Simulation summary

Calculations on interstitial Cl (Cl_i) in cadmoselite (CdSe) with DD-RSH-CAM (remark: the guest may have taken a host atom's site) yield a distance from the Cl atom to its nearest neighbour, Cd (charge +2) of 2.67 Å and a distance from the Cl atom to its nearest neighbour, Cd (charge +1) of 2.62 Å.